First-principles data

r2SCAN predicts that the (211) surface of HfNi4P2 in P42/mnm (ending in Ni over NiP) has a work function of 4.58 eV. r2SCAN predicts that the (111) surface plane of Sr₂Ir in Fm-3m, #225 (terminated by Sr over Ir) has a tensile surface stress averaged over directions of 1.9 N/m. r2SCAN predicts that the (0001) surface of Zr3O in R32 (ending in O over 3 Zr and, on the other side, ending in 3 Zr over O) has a mean surface energy of 1.90 J/m² and a mean tensile surface stress averaged over directions of 0.6 N/m. r²SCAN with HSE06 band edges predicts that Cl on O's site in MgCdO2 in R-3m has a transition level above valence band (+1/0) of 2.92 eV and a transition level below conduction band (+1/0) of 0.02 eV. r²SCAN+rVV10 predicts that Cu2OsBr6 in R-3 has a formation energy of -0.27 eV/atom. PBE0 predicts that O on F's site next to a vacancy of F in CaF2 in Fm-3m has a binding energy (positive if they attract) (O_F(0) + v_F(+1) → O_F–v_F(+1)) of 0.18 eV, a binding energy (positive if they attract) (O_F(-1) + v_F(+1) → O_F–v_F(0)) of 0.66 eV, a binding energy (positive if they attract) (O_F(-1) + v_F(0) → O_F–v_F(-1)) of 0.06 eV and a binding energy (positive if they attract) (O_F(-1) + v_F(-1) → O_F–v_F(-2)) of -0.59 eV. r2SCAN predicts that the (001) surface plane of Y₂Zn₃Ge in Fmmm, #69 (terminated by ZnGe over 2 Zn and, on the other side, terminated by 2 Y over ZnGe) has a mean surface energy of 1.62 J/m² and a mean tensile surface stress averaged over directions of 0.0 N/m. r2SCAN gives the (10-2) surface of Sr6Zn2N in P21/c (ending in Sr over Sr and Zn) a tensile surface stress averaged over directions of 0.2 N/m. HSE06 predicts that the vacancy–N complex (VO–NO) in rhombohedral perovskite LAO has a net spin moment (charge +3) of 0 μB, a net spin moment (charge +2) of 1 μB, a net spin moment (charge +1) of 0 μB, a net spin moment (charge 0) of 1 μB and a net spin moment (charge -1) of 0 μB. r2SCAN gives the (10-11) surface plane of GdFe₄B in P6/mmm, #191 (terminated by Fe over Fe and 2 Fe) a work function of 4.15 eV. r2SCAN predicts that the Lu–La complex (LuHf–LaHf) in monoclinic hafnia (remark: the host may rearrange around La_Hf–Lu_Hf(0)) has a metastable transition level above valence band (0/-1) of 0.21 eV. HSE06 predicts that the random-alloy phase of Bi₂Te₂.₆₆₇Se₀.₃₃₃ in R-3m, #166 has a calculated gap bowing of 0.57 eV. r²SCAN with HSE06 band edges predicts that Li on Al's site in Li5AlO4 in Pbca (in the growth that favours it most) (remark: further charges may be stable) has a formation energy with Fermi level in mid gap of 0.78 eV. r²SCAN+rVV10 predicts that the (1110) surface plane of Cd₅TeS₄ in I-4m2, #119 (terminated by Cd₅TeS₄ over Cd₅TeS₄, from the bulk band edges) has an ionization potential of 5.68 eV. r²SCAN with HSE06 band edges predicts that a N substitutional on O (NO) in La₂YRhO₆ in P2₁/c, #14 (4e position (0.37, 0.21, 0.06), grown under conditions most conducive to this defect) has a formation energy with Fermi level at valence band top (charge 0) of 3.37 eV and a formation energy with Fermi level at valence band top (charge -1) of 4.94 eV. r²SCAN with HSE06 band edges gives Ge on the Te site (GeTe) in BaGeTeO₆ in P312, #149 a transition level above valence band (0/-1) of 1.78 eV, a transition level below conduction band (0/-1) of 3.24 eV, a transition level above valence band (-1/-2) of 2.43 eV and a transition level below conduction band (-1/-2) of 2.60 eV. HSE06 gives the Nb–Mg complex (NbTi–MgTi) in anatase titania in I4₁/amd, #141 (remark: the host may rearrange around Mg_Ti–Nb_Ti(+2); the host may rearrange around Mg_Ti–Nb_Ti(+1)) a transition level above valence band (+2/+1) of 0.76 eV and a transition level below conduction band (+2/+1) of 2.89 eV. r²SCAN+rVV10 with HSE06 band edges predicts that interstitial Ge in GeO in Pca21 has a transition level above valence band (+2/0) of 0.66 eV, a transition level below conduction band (+2/0) of 2.05 eV, a transition level above valence band (0/-1) of 1.79 eV, a transition level below conduction band (0/-1) of 0.92 eV, a transition level above valence band (-1/-2) of 1.97 eV and a transition level below conduction band (-1/-2) of 0.74 eV. r2SCAN gives the dilute limit of Rh doping in orthorhombic nickel monosilicide in Pnma, #62 (remark: it replaces Ni; with a chemical potential of -0.85 eV for the replaced atom) a heat of solution from its element of -1.51 eV. r²SCAN with HSE06 band edges predicts that P on Si's site in FeSi2 in Cmce (site 16g at 0.13 0.23 0.45) (remark: further charges may be stable) has a unpaired electrons (charge +1) of 0.00 and a unpaired electrons (charge 0) of 1. r2SCAN predicts that a small electron polaron in β-NaFeO2-type zinc germanium nitride (remark: no self-trapped carrier was found) has a trapping energy of 0.00 eV. r²SCAN with HSE06 band edges predicts that a F substitutional on Te (FTe) in Li₈N₂Te in I4₁md, #109 has a transition level above valence band (+1/0) of 1.71 eV, a transition level below conduction band (+1/0) of 1.67 eV, a transition level above valence band (0/-1) of 2.37 eV and a transition level below conduction band (0/-1) of 1.02 eV. r²SCAN with HSE06 band edges predicts that an O monovacancy (VO) in wollastonite (calcium metasilicate) in P-1, #2 (site multiplicity 2, Wyckoff letter i, coordinates 0.24, 0.63, 0.52) has a transition level above valence band (+2/0) of 3.19 eV, a transition level below conduction band (+2/0) of 3.48 eV, a transition level above valence band (0/-1) of 6.45 eV and a transition level below conduction band (0/-1) of 0.21 eV. r²SCAN+rVV10 gives the (001) surface plane of Sr₈Bi₄OF₂ in I4/mmm, #139 (terminated by Sr over Bi, from the bulk band edges) an ionization potential of 3.12 eV.